Computed values

Within r2SCAN-L, InCu2RhSc4 [R-3m] is found to have a near-Fermi-level density of states (DOS, window half-width ≈ 0.2 eV) of 0.660 states/eV per atom.
Ni4Y2MgSi3 [P-4m2] was studied in HSE12, where its near-Fermi-level density of states (DOS, window half-width ≈ 0.2 eV) equals 0.319 states/eV per atom.
Within rev-vdW-DF2+SOC, tetrataenite (FeNi) is found to have a near-Fermi-level density of states (DOS, window half-width ≈ 0.2 eV) of 0.645 states/eV per atom, a highest spin moment of any atom of 2.494 μ_B and a maximum absolute local orbital moment of 0.047 μ_B. Experimentally, Fe0.5Ni0.5 (alloy, Fm-3m) has an ordered moment of 2.6 μB (for Fe, neutron diffraction and magnetometry).
SnGePb6 [Pmm2] (at p = 0.5 GPa) was studied in DFT-PBEsol, where its near-Fermi-level density of states (DOS, window half-width ≈ 0.2 eV) equals 0.267 states/eV per atom.
Pb3In2Mg3 [Immm] was studied in DFT-PBEsol, where its near-Fermi-level density of states (DOS, window half-width ≈ 0.2 eV) equals 0.413 states/eV per atom.
Within DFT (LDA), bcc Ag (+1.2% uniaxial deformation along [001]) is found to have a near-Fermi-level density of states (DOS, window half-width ≈ 0.2 eV) of 0.285 states/eV per atom, a Fermi-surface average of vF of 13.65 10⁵ m/s, an E(ε) − E(0) of -1.076 meV per atom and an axial stress under uniaxial loading (tensile positive) of -1.330 GPa.
SnCo [Pm-3m] (at the lattice parameters of CoAl) was studied in LDA+SOC, where its near-Fermi-level density of states (DOS, window half-width ≈ 0.2 eV) equals 0.729 states/eV per atom and its Fermi-surface average of vF equals 4.043 10⁵ m/s.
Cs2PF6 [Fm-3m] was studied in DFT (LDA) (remark: doubtful: the average over energy may be far from the value at the Fermi level itself, and can even change the other way), where its near-Fermi-level density of states (DOS, window half-width ≈ 0.2 eV) equals 0.456 states/eV per atom.
Within DFT-PBEsol, Al4Ni3Ru2W [P4mm] (+1% uniaxial deformation along [110]) is found to have a near-Fermi-level density of states (DOS, window half-width ≈ 0.2 eV) of 0.616 states/eV per atom and an axial stress under uniaxial loading (tensile positive) of 2.556 GPa.
Within TPSS, NiCoAs [P-62m] is found to have a near-Fermi-level density of states (DOS, window half-width ≈ 0.2 eV) of 0.700 states/eV per atom.
α-ThSi2-type SrSi2 was studied in DFT-HSE06, where its near-Fermi-level density of states (DOS, window half-width ≈ 0.2 eV) equals 0.259 states/eV per atom.
Ba3Ge2Si2 [Immm] was studied in DFT-r2SCAN, where its near-Fermi-level density of states (DOS, window half-width ≈ 0.2 eV) equals 0.503 states/eV per atom.
PtSnHfTe6 [P3m1] was studied in rev-vdW-DF2, where its near-Fermi-level density of states (DOS, window half-width ≈ 0.2 eV) equals 0.434 states/eV per atom.
Ru5Mo [Cmmm] was studied in DFT-HSE06, where its near-Fermi-level density of states (DOS, window half-width ≈ 0.2 eV) equals 0.818 states/eV per atom.
CuCaF6 [C2/m] was studied in DFT-PBEsol (remark: doubtful: the run may have ended in a false, metastable or unconverged electronic or spin state), where its near-Fermi-level density of states (DOS, window half-width ≈ 0.2 eV) equals 0.450 states/eV per atom and its highest spin moment of any atom equals 0.000 μ_B.
InAl4N2As3 [R3m] was studied in vdW-DF3-opt2, where its near-Fermi-level density of states (DOS, window half-width ≈ 0.2 eV) equals 0.089 states/eV per atom.
PbInTi4N2 [P-6m2] (ε_biax = -3.6% in the (0001) plane) was studied in r2SCAN-L, where its near-Fermi-level density of states (DOS, window half-width ≈ 0.2 eV) equals 0.570 states/eV per atom, its E(ε) − E(0) equals 18.75 meV per atom and its mean in-plane normal stress in the tension-positive convention equals -6.133 GPa.
Within DFT-HSE06, Sc2FeGaC [P4/mmm] is found to have a near-Fermi-level density of states (DOS, window half-width ≈ 0.2 eV) of 0.474 states/eV per atom.
PtPdLa2Ge2N2 [P-4m2] (+1.6% uniaxial deformation along [110]) was studied in TM, where its near-Fermi-level density of states (DOS, window half-width ≈ 0.2 eV) equals 0.406 states/eV per atom.
Within DFT-r2SCAN, BaSrTaNbO6 [F-43m] is found to have a near-Fermi-level density of states (DOS, window half-width ≈ 0.2 eV) of 0.264 states/eV per atom.
Within DFT-r2SCAN, MnBiO3 [Pm-3m] is found to have a near-Fermi-level density of states (DOS, window half-width ≈ 0.2 eV) of 0.167 states/eV per atom and a highest spin moment of any atom of 3.401 μ_B. Experiment gives MnBiO3 (monoclinic perovskite, C2) an ordered moment of 3.2 μB (for Mn, 20 K, neutron powder diffraction).
ZnPd2Y [Pmma] was studied in DFT-r2SCAN, where its near-Fermi-level density of states (DOS, window half-width ≈ 0.2 eV) equals 0.463 states/eV per atom.
Within DFT-r2SCAN, AgTlO2 [R-3m] is found to have a near-Fermi-level density of states (DOS, window half-width ≈ 0.2 eV) of 0.227 states/eV per atom, a Fermi-surface average of vF of 2.094 10⁵ m/s, a Hill shear modulus of 18.98 GPa, a VRH Young's modulus of 53.69 GPa, a second-order elastic constant C11 of 128.6 GPa and a second-order elastic constant C12 of 72.56 GPa.
Within LDA (VWN), L12 SnNi3 is found to have a near-Fermi-level density of states (DOS, window half-width ≈ 0.2 eV) of 0.703 states/eV per atom and a Fermi-surface average of vF of 1.458 10⁵ m/s.
Within DFT-r2SCAN, Zr6SiAs2 [P-62m] is found to have a near-Fermi-level density of states (DOS, window half-width ≈ 0.2 eV) of 0.305 states/eV per atom, a Hill shear modulus of 75.83 GPa, a VRH Young's modulus of 191.3 GPa, a second-order elastic constant C11 of 235.4 GPa, a second-order elastic constant C12 of 97.29 GPa and a second-order elastic constant C13 of 80.36 GPa.
Within DFT-r2SCAN, AgRu5Nb4 [C2/m] is found to have a near-Fermi-level density of states (DOS, window half-width ≈ 0.2 eV) of 0.553 states/eV per atom, a Hill shear modulus of 81.47 GPa, a VRH Young's modulus of 218.4 GPa, a VRH Poisson's ratio of 0.341, a polycrystalline longitudinal sound velocity of 5.697 km/s and a transverse sound velocity vt of the polycrystalline aggregate of 2.801 km/s.
Within DFT-r2SCAN, Mo3NbCN3 [P3m1] (ε_biax = +2.4% in the (0001) plane) is found to have a near-Fermi-level density of states (DOS, window half-width ≈ 0.2 eV) of 0.337 states/eV per atom, an E(ε) − E(0) of 23.02 meV per atom and a mean in-plane normal stress in the tension-positive convention of 14.38 GPa.
Within DFT-PBEsol, Au3Cu3Ni2 [P2/m] (at the lattice parameters of Pt2Cu3Au3) is found to have a near-Fermi-level density of states (DOS, window half-width ≈ 0.2 eV) of 0.660 states/eV per atom, a spin polarization near the Fermi level of -25.33 % and a highest spin moment of any atom of 0.279 μ_B.
Cu3Ge [Pm-3m] (shear strain of +0.75% between the [001] and [110] directions) was studied in DFT-r2SCAN, where its near-Fermi-level density of states (DOS, window half-width ≈ 0.2 eV) equals 0.296 states/eV per atom, its Fermi-surface average of vF equals 10.35 10⁵ m/s, its E(ε) − E(0) equals 0.148 meV per atom and its tangential stress equals 0.524 GPa.
Ni3P2 [P4/mbm] (at p = 6 GPa) was studied in DFT-HSE06, where its near-Fermi-level density of states (DOS, window half-width ≈ 0.2 eV) equals 0.172 states/eV per atom.
Ag4TiMg [Cmmm] was studied in r2SCAN+SOC, where its near-Fermi-level density of states (DOS, window half-width ≈ 0.2 eV) equals 0.440 states/eV per atom.
YPd2Pb2 [I4/mmm] was studied in DFT (LDA), where its near-Fermi-level density of states (DOS, window half-width ≈ 0.2 eV) equals 0.544 states/eV per atom.